Crystal & Symmetry & System & Method & Remark & Result \\
\hline
MgB$_{4}$ & Pnma, #62 & ruthenium-on-magnesium substitution (Ru$_{\mathrm{Mg}}$), site fraction 1/8 & mBJ & doubtful: the moment doesn't fit the electron count, so bands are partly filled on this k-mesh & net spin magnetization integrated over the cell 0.889 μB; maximum local spin moment 0.671 μB \\
ZrWMoN$_{2}$ & Cc, #9 & - & DFT (r2SCAN) & - & ΔH$_{f}$ -0.73 eV per atom \\
BaSr2CaSb2O & I4mm & (100) surface, 4.9 Å film & DFT (LDA) & - & electron affinity 0.77 eV \\
Ta$_{4}$Mo$_{2}$ZnGa$_{3}$ & Amm2, #38 & - & AM05 & doubtful: it includes the strain energy of another functional's geometry & alloy formation enthalpy from the P4/mbm parent compounds Ta$_{2}$MoGa$_{2}$ and Ta$_{2}$MoZn$_{2}$ -25.52 meV/atom \\